According to LDA, a monoclinic AsGeNSr2(010) slab in P21/m, monoclinic (film thickness 5.9 Å) (remark: doubtful: it includes the strain energy of another functional's geometry) has a surface energy γ of 0.76 J m-2. At the TM level, a tetragonal ordered In0.2Ga0.8As0.4Sb0.6(100) slab in I-4m2, tetragonal (film thickness 8.5 Å) (remark: doubtful: it includes the strain energy of another functional's geometry) shows a surface energy γ of 0.55 J m-2. According to r2SCAN+SOC, a tetragonal Ag2GeMgTe4(100) slab in I-42m, tetragonal (film thickness 15.8 Å) (remark: doubtful: it includes the strain energy of another functional's geometry) has a surface energy γ of 0.45 J m-2. At the rev-vdW-DF2 level, an orthorhombic AsS2Y3(100) slab in Immm, orthorhombic (film thickness 7.9 Å) (remark: doubtful: it includes the strain energy of another functional's geometry) shows a surface energy γ of 1.36 J m-2. At the GGA-PBEsol level, the (100) surface of RuCoNi in C2/m (10.5 Å film) shows a surface energy γ of 2.73 J m-2. At the GGA-PBEsol level, a tetragonal LaPPd2Sb(100) slab in P4/nmm, tetragonal (film thickness 6.7 Å) shows a surface energy γ of 1.08 J m-2. At the rVV10 level, a monoclinic ordered In0.5Ga0.5S(100) slab in P21/m, monoclinic (film thickness 12.7 Å) (remark: doubtful: it includes the strain energy of another functional's geometry) shows a surface energy γ of 0.21 J m-2. According to GGA-PBEsol, a monoclinic Cs4O4Ru(010) slab in C2/m, monoclinic (film thickness 6.6 Å) has a surface energy γ of 0.33 J m-2.